Calculated properties

When AgBr$_7$ [P-1, triclinic] is calculated with r²SCAN+rVV10, the computed bandgap energy is 1.26 eV.

We ran r²SCAN on NaTlGeO4 [Pnma] and found that its computed bandgap energy is 1.59 eV.

We ran HSE06 on NiRh2Te4 [Fd-3m] and found that its computed bandgap energy is 0.00 eV.

We ran r²SCAN on Ti$_4$SiC$_2$S [P-6m2, hexagonal] and found that its computed bandgap energy is 0.00 eV.

When Ca$_{12}$Au$_5$N$_2$ [C2/m, monoclinic] is calculated with r²SCAN, the computed bandgap energy is 0.00 eV.

When BaMg$_4$Sn$_8$ [I4/mmm, tetragonal] is calculated with r²SCAN, the computed bandgap energy is 0.00 eV.

When Y5AgTe4 [I4/m] is calculated with HSE06, the computed bandgap energy is 0.00 eV.

When BaAg$_2$BiP [P4/nmm, tetragonal] is calculated with HSE06, the computed bandgap energy is 0.00 eV.